DFT results

Within DFT (LDA), trigonal copper gallium oxide (CuGaO2) in P3m1, No. 156 is found to have a maximum local spin moment of 0.036 μB.
Within rSCAN, trigonal TiMoSeTe3 in P3m1, No. 156 is found to have a calculated band gap of 0.0 eV.
Within DFT (r2SCAN), tetragonal LuTi2S4I in P4/mmm, No. 123 is found to have a DOS within ~0.2 eV of E_F of 0.457 states/eV per atom.
monoclinic PdAuSn6Bi2 in P2, No. 3 ((100) biaxial strain, ε = +1.2%) was studied in DFT (PBEsol), where its V/N equals 26 Å^3/atom.
rhombohedral Ru2RhNiAl4 in R-3m, No. 166 (-3% axial strain along [0001] at fixed cross-section) was studied in DFT (PBE), where its average nearest-neighbor distance ⟨d_NN⟩ equals 2.470 Å, its minimum distance from Rh to its nearest neighbors equals 2.499 Å and its d_max from Rh to its first coordination shell equals 2.573 Å.
hexagonal Mn6PbCSn3 in P63/mmc, No. 194 was studied in DFT (PBE), where its V/N equals 16 Å^3/atom.
Within PET-OMat-S (machine-learned potential), tetragonal HfSiGe2 in P-4m2, No. 115 is found to have a ΔE_f of 0.4 eV atom⁻¹.
Within DFT (PBEsol), monoclinic ordered Al0.5Ga0.5VSe4 in C2, No. 5 ((001) biaxial strain, ε = -1.5%) is found to have a d_max from Se to its first coordination shell of 2.424 Å and a strain component in the direction normal to (001) of 1.060 %.
wurtzite indium arsenide in P63mc, No. 186 ((0001) biaxial strain, ε = +1.5%) was studied in DFT (LDA), where its lowest optical-branch frequency at the BZ center (negative for an imaginary mode) equals 36.04 cm-1.
Within hybrid DFT (HSE06), orthorhombic barium titanate (+0.75% [001] uniaxial strain) is found to have a calculated band gap of 3.6 eV. In the lab, unstrained BaTiO3 (perovskite, P4mm) shows a band gap of 3.3 eV (approximate).
Within DFT (LDA), orthorhombic lead zirconate (PbZrO3) in Amm2, No. 38 ((001) biaxial strain, ε = -3%) is found to have a conduction-band effective mass of 0.36 m0.
Ba2SnNbO6 in P4/mmm was studied in DFT (r2SCAN), where its calculated band gap equals 0.0 eV.